1. SiH$_3$Cl* → SiH$_2$Cl* + H* on F-precovered, Si-terminated Mo$_3$Si(110) (17.7 F/nm²), A = 1.35 nm²: RPBE//rev-vdW-DF2 (remark: the surface itself rearranges; the layer rearranges into a higher form than its reference, and a lower one may exist; the reactant is unbound in this method, so this means little) activation barrier from the adsorbed reactant 3.62 eV
2. surface step CH$_2$CCH* → CH$_2$C* + CH* on molybdenum/silicon-terminated tetragonal MoSi$_2$(110): RPBE//rev-vdW-DF2 activation barrier from the adsorbed reactant 1.23 eV
3. the reaction SiH2Cl2* → SiH2Cl* + Cl* on Si-terminated tetragonal WSi2(112) precovered with 14.5 Si per nm², 1.24 nm² cell: rev-vdW-DF2 (remark: this method missed its lab check on clean surfaces' barriers; the surface itself rearranges; the layer rearranges into a lower form than its reference; an adsorbed state may be short-lived; the search may have missed a lower arrangement of the layer) activation barrier from the adsorbed reactant 0.57 eV
4. step AlCl3* → AlCl2* + Cl* on EtCp-precovered NiAl(110) (Al/Ni termination, 3.0 EtCp nm⁻²), 1.64 nm² cell: rev-vdW-DF2 (remark: this method missed its lab check on clean surfaces' barriers) activation barrier from the adsorbed reactant 0.53 eV
5. the reaction Mo(HCl)(NH2)Cl4* → Mo(NH2)Cl4* + HCl* on Mo/N-terminated β-Mo2N(001): rev-vdW-DF2 (remark: this method missed its lab check) activation barrier from the adsorbed reactant 0.04 eV
6. elementary step HCOOH* → COOH* + H* on PF$_3$-covered Rh(111) with 3.0 preadsorbed PF$_3$ per nm², A = 1.01 nm²: RPBE//rev-vdW-DF2 activation barrier from the adsorbed reactant 0.58 eV, reverse activation barrier from the separately adsorbed products 0.99 eV
7. reaction MoHCp2* → MoH(Cp)* + (Cp)* on Mo(111): RPBE//rev-vdW-DF2 (remark: an adsorbate's ring lies on the surface, and has nearly left its metal) activation barrier from the adsorbed reactant 0.42 eV
8. the reaction CF3* → CF2* + F* on Pt(111): RPBE//rev-vdW-DF2 activation barrier from the adsorbed reactant 0.93 eV
9. reaction O2* → 2 O* on Ru(10-15) precovered with 0.6 cymene per nm², 1.69 nm² cell, cymene: p-cymene: RPBE//rev-vdW-DF2 (remark: an adsorbed state may be short-lived; it may split as it lands; the search may have missed a lower arrangement of the layer) activation barrier from the adsorbed reactant 0.20 eV
10. the reaction AlCl3I* → AlCl2I* + Cl* on Al/Cu-terminated θ-CuAl2(101): r2SCAN+rVV10//rev-vdW-DF2 (remark: the same calculation in rev-vdW-DF2 missed its lab check) activation barrier from the adsorbed reactant 0.00 eV
11. reaction Zr(CH3O)(MeCp)2(CH3)* → Zr(CH3O)(MeCp)2(CH2)* + H* on Al-terminated D023-ZrAl3(110): RPBE//rev-vdW-DF2 (remark: the reactant is unbound in this method, so this means little) activation barrier from the adsorbed reactant 0.89 eV
12. reaction Ni(CH2CHCH2)(Cp)* → Ni(CH2CHCH)(Cp)* + H* on Ni-terminated δ-Ni2Si(100) (axes b < a < c) precovered with 5.7 CH3 per nm², A = 1.05 nm²: r2SCAN+rVV10//rev-vdW-DF2 (remark: the same calculation in rev-vdW-DF2 missed its lab check on clean surfaces' barriers; the layer rearranges into a higher form than its reference, and a lower one may exist) activation barrier from the adsorbed reactant 1.01 eV, energy of the transition state relative to the gas-phase reactant 0.22 eV
13. the reaction Ir(CH2CHCH2)3* → Ir(CH2CHCH2)2(CH2CCH2)* + H* on Ir(211) precovered with 7.7 CO per nm², 1.82 nm² cell: RPBE//rev-vdW-DF2 (remark: the reactant is unbound in this method, so this means little) activation barrier from the adsorbed reactant 1.23 eV
14. reaction (Cp)* → cyclo[CCHCHCHCH]* + H* on Co/Si-terminated CoSi(100) precovered with 15.4 Si per nm², A = 1.17 nm²: optB88-vdW//rev-vdW-DF2 (remark: the same calculation in rev-vdW-DF2 missed its lab check on clean surfaces' barriers; the surface itself rearranges; the layer rearranges into a higher form than its reference, and a lower one may exist) activation barrier from the adsorbed reactant 1.72 eV, reverse activation barrier from the separately adsorbed products 1.51 eV, energy of the transition state less that on the clean surface, both relative to the gas 0.02 eV
15. reaction Co(iPr-dad)2* → Co(CH3CH(CH3)NCHCNCH(CH3)CH3)(iPr-dad)* + H* on Si-terminated CoSi2(111) precovered with 2.0 N(CH3)2 per nm², 1.49 nm² cell, iPr-dad: 1,4-diisopropyl-1,4-diazabutadiene: r2SCAN+rVV10//rev-vdW-DF2 (remark: the same calculation in rev-vdW-DF2 missed its lab check on clean surfaces' barriers; the barrier may be too high, as the path starts above the reactants' lowest state) activation barrier from the adsorbed reactant 1.05 eV, energy of the transition state less that on the clean surface, both relative to the gas 0.42 eV
16. reaction Ru(Me-amd)2(CO)2* → Ru(Me-amd)(CO)2* + Me-amd* on Al/Ru-terminated RuAl(110), Me-amd: N,N'-dimethylacetamidinate: RPBE//rev-vdW-DF2 activation barrier from the adsorbed reactant 0.17 eV, energy of the transition state relative to the gas-phase reactant -0.48 eV
17. the reaction Ta(CH3)3Cl2* → Ta(CH3)3Cl* + Cl* on Al-terminated Al3Ta(110) precovered with 17.2 H per nm², 1.4 nm² cell: RPBE//rev-vdW-DF2 (remark: the surface itself rearranges; the layer rearranges into a higher form than its reference, and a lower one may exist; the barrier may be too high, as the path starts above the reactants' lowest state; the search may have missed a lower arrangement of the layer; may include a further rebuilding of the surface; the reactant is unbound in this method, so this means little) activation barrier from the adsorbed reactant 0.93 eV
18. reaction AlH3(N(CH3)3)* → AlH2(N(CH3)3)* + H* on Al/Sc-terminated Al3Sc(111) precovered with 2.5 Me-amd per nm², 2.03 nm² cell, Me-amd: N,N'-dimethylacetamidinate: optB88-vdW//rev-vdW-DF2 (remark: the same calculation in rev-vdW-DF2 missed its lab check on clean surfaces' barriers; the layer rearranges into a higher form than its reference, and a lower one may exist; it may split as it lands) activation barrier from the adsorbed reactant 0.11 eV
19. SiCl$_4$(ads) → SiCl$_3$(ads) + Cl(ads) on Si-terminated IrSi(011), axes b < a < c, at an Si precoverage of 7.6 nm⁻², A = 1.57 nm²: RPBE//rev-vdW-DF2 (remark: the saddle is mainly another motion than the bond's breaking; the reactant is unbound in this method, so this means little) activation barrier from the adsorbed reactant 0.71 eV
20. the reaction Si3H8* → SiH3SiHSiH3* + H* on Si-terminated TaSi2(10-12) precovered with 7.9 Br per nm², 1.53 nm² cell: optB88-vdW//rev-vdW-DF2 (remark: the same calculation in rev-vdW-DF2 missed its lab check on clean surfaces' barriers; the surface itself rearranges; an adsorbed state may be short-lived; it may split as it lands; the layer has a lower arrangement that the search missed; the layer rearranges into a higher form than its reference, and a lower one may exist; may include a further rebuilding of the surface; only an estimate, as no saddle converged) activation barrier from the adsorbed reactant 1.93 eV
21. SiHCl$_3$* → SiHCl$_2$* + Cl* on Nb-precovered, Si-terminated NbSi$_2$(10-12) (16.9 Nb/nm²), A = 1.53 nm²: RPBE//rev-vdW-DF2 (remark: the surface itself rearranges; the layer rearranges into a lower form than its reference; an adsorbed state may be short-lived; it may split as it lands; counts from the reactant's rearranged layer; the layer is metastable; the path may rise further; only an estimate, as no saddle converged; a reactant or product has no intact minimum) activation barrier from the adsorbed reactant 0.37 eV
22. the reaction CH3CH2I* → CH3CHI* + H* on Co(0001): rev-vdW-DF2 (remark: this method missed its lab check; the path may rise further; only an estimate, as no saddle converged; a reactant or product has no intact minimum; further bonds break past the saddle) activation barrier from the adsorbed reactant 0.01 eV, energy of the transition state relative to the gas-phase reactant -1.05 eV
23. SiH$_2$F* → SiH$_2$* + F* on Si-terminated ZrSi$_2$(021) (c < a < b): rev-vdW-DF2 (remark: this method missed its lab check) activation barrier from the adsorbed reactant 0.72 eV
24. I stripping from SiI$_2$N(C(CH$_3$)(NCH(CH$_3$)$_2$))(CH(CH$_3$)$_2$)* to SiIN(C(CH$_3$)(NCH(CH$_3$)$_2$))(CH(CH$_3$)$_2$)* + I* on NiSi(010) with Ni/Si termination (axes b < a < c): RPBE//rev-vdW-DF2 (remark: may include a sideways shift of the top layer, which this method favours) activation barrier from the adsorbed reactant 0.03 eV